Ti$_8$C$_5$ [R$\bar{3}$m, No. 166], (01$\bar{1}$2)-oriented surface by RPBE => adsorption energy of H by RPBE -1.04 eV
monoclinic Nb6C5 [C2/m], (131) surface by RPBE => adsorption energy of H by RPBE -0.464 eV
Ti$_3$Nb$_2$C$_4$ [C2/m, No. 12], (31$\bar{2}$)-oriented surface by RPBE => adsorption energy of H by RPBE -0.85 eV
RhSn [P2$_1$3, No. 198], (100)-oriented surface by RPBE => adsorption energy of H by RPBE 0.02 eV, adsorption energy of OH by RPBE 0.46 eV, adsorption energy of H less that of OH by RPBE -0.44 eV
ordered Hg$_{0.2}$Cd$_{0.8}$S [R3m, No. 160], (11$\bar{2}$0)-oriented surface by RPBE (remark: relaxed again to a volume 9% larger than its try's) => adsorption energy of H by RPBE 0.54 eV
Ta$_2$AlC MAX phase, (10$\bar{1}$0)-oriented surface, slab: large by RPBE => adsorption energy of H by RPBE -0.306 eV
MgPd14Pt [P4/mmm], (101) surface by RPBE => adsorption energy of H by RPBE -0.49 eV, adsorption energy of O by RPBE 1.02 eV, adsorption energy of H less that of O by RPBE -1.52 eV
lithium aluminum telluride [I$\bar{4}$2d, No. 122], (110)-oriented surface by RPBE => adsorption energy of H by RPBE 0.79 eV
SrZnAl [C2/m, No. 12], (001)-oriented surface by RPBE => adsorption energy of H by RPBE -0.34 eV, adsorption energy of N by RPBE -0.83 eV, adsorption energy of H less that of N by RPBE 0.48 eV
Pd$_4$AlSi [Pnma, No. 62] by RPBE => adsorption energy of H by RPBE -0.43 eV, adsorption energy of S by RPBE -1.057 eV, adsorption energy of H less that of S by RPBE 0.63 eV
ZrMnSi [Pnma, No. 62], (101)-oriented surface by RPBE => adsorption energy of H by RPBE -0.92 eV, adsorption energy of N by RPBE -2.12 eV, adsorption energy of H less that of N by RPBE 1.203 eV
Li$_4$Mg [R$\bar{3}$m, No. 166], (0001)-oriented surface by RPBE => adsorption energy of H by RPBE -0.49 eV